Computed values

gas-phase dissociative electron attachment e⁻ + Rh(acac)3 → Rh(acac)2⁻ + acac, acac: acetylacetonato | r2SCAN-D4//ωB97X-D3(BJ) (remark: not checked against measurements) | thermochemical reaction threshold ΔE(0 K) 1.69 eV
bare TiN(100) surface, B atom (bonded to 3 Cl, and to N of the surface) of intact adsorbed BCl3, at a coverage of 0.86/nm² | PBEsol ΔSCF on r2SCAN+rVV10 geometries (remark: its lab check passed, but had no case like this) | B 1s core-level binding energy relative to E_F (calibrated against one experimental peak) 192.91 eV
the gas-phase ion-pair formation e⁻ + TiF2(OH)2 → TiF(OH)2⁺ + F⁻ + e⁻ | ωB97M-V//ωB97X-D3(BJ) (remark: not checked against measurements) | thermochemical reaction threshold ΔE(0 K) 10.33 eV
wurtzite AlN co-doped with Ca (8.33% of cation sites) and Hf (8.33% of cation sites), (0001)-oriented film at +1% biaxial strain, single Al₄₀Ca₄Hf₄N₄₈ special quasirandom structure | r2SCAN+rVV10 | V per cation 22.66 Å3 | c/a 1.546 | u_avg (wurtzite internal parameter) 0.3903 | (σ_xx + σ_yy)/2 with z along the plane normal, tensile positive 3.6 GPa
ZnO, substitutional Rh impurity at the Zn site (RhZn), M_tot = 2 μ_B at q = +1, M_tot = 3 μ_B at q = 0 | r2SCAN (remark: one vibration describes it poorly; from an extrapolated curve; such values missed their lab check) | Huang–Rhys factor on the q = +1 potential energy surface, starting from the q = 0 structure 26 | Huang–Rhys factor on the q = 0 potential energy surface, starting from the q = +1 structure 45
monoclinic Ga₂O₃ (space group #12), β-Ga2O3 structure type with b < c < a and β = 104°, under (001) biaxial tension, equal in-plane strains, zero out-of-plane normal stress | r2SCAN (remark: past the first instability in r2SCAN) | relative volume change at 6% biaxial strain 9.0 % | relative volume change at 8% biaxial strain 12.3 % | relative volume change at 10% biaxial strain 15.7 % | relative volume change at 11% biaxial strain 17.7 % | relative volume change at 12% biaxial strain 20.1 %
Si–Ge oxidation reaction between HO₂⁻ and the SiF₃–GeH₃ molecular cluster model of SiGe in aqueous solution, with 3 extra water molecules treated explicitly, 1 mol L⁻¹ etchant, oxidation via a multistep mechanism | ωB97M-V/SMD//B3LYP-D4 (remark: this method missed its lab check; ωB97M-V's barriers for Ge and SiGe are far above those from measured etch rates) | Gibbs free energy of activation ΔG‡ at 25 °C for the greatest climb from the reactants or any previously reached minimum 43.4 kJ mol⁻¹ | log10(k_Eyring/s⁻¹) per bond at 25 °C with 1 mol/L etchant 5.2
gas-phase reaction PH2(SH) → PH + H2S | ωB97M(2)//PBE0-D3(BJ) (remark: not checked against measurements) | 298 K reaction enthalpy 219.9 kJ mol⁻¹